DFT results

r²SCAN predicts that the (11-20) face of Sc4RhAu2Ag (No. 166) (slab thickness = 7.1 Å) has a D(E) averaged from about 0.2 eV below to about 0.2 eV above EF of 0.682 states/eV per atom.
HSE03+SOC gives the (110) face of Sc3Ir2Cu (No. 123) (slab thickness = 8.9 Å) a D(E) averaged from about 0.2 eV below to about 0.2 eV above EF of 0.601 states/eV per atom.
optPBE-vdW gives the (101) face of TiNi2Si3 (No. 139) (slab thickness = 7.3 Å) a D(E) averaged from about 0.2 eV below to about 0.2 eV above EF of 0.512 states/eV per atom.
HSE06 gives the (010) face of Pt5Cu7 (No. 12) (slab thickness = 8.1 Å) a D(E) averaged from about 0.2 eV below to about 0.2 eV above EF of 0.291 states/eV per atom.
BEEF-vdW predicts that the (001) face of HfMoGe (No. 62) (slab thickness = 16.5 Å) has a D(E) averaged from about 0.2 eV below to about 0.2 eV above EF of 0.528 states/eV per atom.
r²SCAN predicts that Ru2AlP (No. 63) has a D(E) averaged from about 0.2 eV below to about 0.2 eV above EF of 0.322 states/eV per atom.
r2SCAN+SOC gives TaSn2 (No. 140) a D(E) averaged from about 0.2 eV below to about 0.2 eV above EF of 0.532 states/eV per atom.
HSE06 gives the (010) surface of MgIn2 (Cm) (8.4 Å film) (remark: doubtful) a D(E) averaged from about 0.2 eV below to about 0.2 eV above EF of 0.353 states/eV per atom.